* BaSrLaMnSiHF4 in R3m, rhombohedral: r²SCAN heat of formation -2.69 eV atom⁻¹
* Zn2CrS4 in P1, triclinic: r2SCAN+rVV10 heat of formation -0.89 eV atom⁻¹